| Crystal | Space group | Case | Functional | Calculated band gap [eV] | experiment |
|---|---|---|---|---|---|
| TaNbSe5 | P1 | - | PBE | 0.15 | - |
| wurtzite aluminium antimonide | - | - | HSE06 | 1.56 | AlSb (phase not stated): band gap = 1.6 eV (indirect, approximate absorption edge, optical absorption) |
| Pb3Se2Te | C2/m, No. 12 | Immm order | LAK | 0.96 | - |
| silicon(IV) selenide (SiSe2) | Ibam, No. 72 | - | PBEsol+D3(BJ) | 1.36 | SiSe2 (phase not stated): band gap = 2.4 eV |
| Co3Ni2Si10 | C2/m | +1% uniaxial strain along [010] | PBE | 0.00 | - |
| AlScYN3 | Amm2, No. 38 | at 4 GPa | rVV10 | 0.41 | - |
| Hf2Zr3Pb5O15 | R3m, No. 160 | - | rSCAN | 3.48 | - |
| Sn2PbBaO6 | I-42m, No. 121 | - | HSE06@PBE | 2.23 | - |
| ordered MoS0.25Se1.75 | P3m1, No. 156 | - | PBE+D3(BJ) | 0.58 | - |
| AlGa2B3As6 | P3m1, No. 156 | - | PBE+D3 | 0.00 | - |
| NiCoMn2 | P4/mmm, No. 123 | +2.4% shear strain between [100] and [001] | PBEsol | 0.00 | - |
| hafnium(IV) sulfide (HfS2) | - | atomically thin sheet, -2% uniaxial strain along a shortest lattice vector | PBE | 1.15 | - |
| ordered Ba0.5Sr0.5O | P4/mmm, No. 123 | at 12 GPa | HSE06@PBE | 3.23 | - |
| InScY2N4 | I-4m2, No. 119 | - | PBEsol | 0.73 | - |
| Nb2TaN3 | P-6m2, No. 187 | +3% biaxial strain in the (0001) plane | revTPSS | 0.00 | - |
| IrNi3Ge2Si2 | I4mm, No. 107 | -3% uniaxial strain along [110] | PBEsol | 0.00 | - |
| NbTiSr2O6 | I4/m, No. 87 | -1% uniaxial strain along [100] | PW91 | 0.00 | - |
| GdLuO3 | P3m1, No. 156 | - | PBEsol | 3.31 | - |
| Al2GaPAs2 | P3m1, No. 156 | +2% biaxial strain in the (0001) plane | PBE0@PBE | 2.55 | - |
| NiPt2PdSi4 | Pm, No. 6 | at 8 GPa | PBEsol+SOC | 0.00 | - |
| BiNaO2 | P6_3/mmc, No. 194 | - | HSE06@PBE | 1.16 | - |
| AlBN2 | P-6m2, No. 187 | - | GW (G0W0 from LDA) | 3.90 | - |
| orthorhombic tridymite (silicon(IV) oxide) | C222_1, No. 20 | +3% uniaxial strain along [010] | HSE06@PBE | 7.36 | unstrained SiO2 (amorphous, fused silica): band gap = 8.9 eV |
| Cu2InGaO4 | P-3m1 | -1.2% biaxial strain in the (0001) plane | PBE+D4 | 0.44 | - |
| W2NaO4 | Fd-3m, No. 227 | at 3 GPa | PBE | 0.00 | - |
| RbO3Cl | R3m, No. 160 | +1.6% uniaxial strain along [1-100] | PBEsol+D3(BJ) | 5.40 | - |
| GaInPSb | Pmm2, No. 25 | -1.2% biaxial strain in the (100) plane | PBE | 0.00 | - |
| ordered W0.875Mo0.125 | P-4m2, No. 115 | -3% uniaxial strain along [110] | r2SCAN | 0.00 | - |
| ordered In0.75Al0.25N | Pm, No. 6 | +1.5% biaxial strain in the (100) plane | PBE0@PBE | 1.95 | - |
| SnHf3O8 | P-4m2, No. 115 | at 12 GPa | mBJ | 4.36 | - |
| PtPdFe2 | P3m1, No. 156 | - | PBEsol | 0.00 | - |
| NaAuClI | Pmm2 | on the lattice of CuAuClI | LDA | 0.24 | - |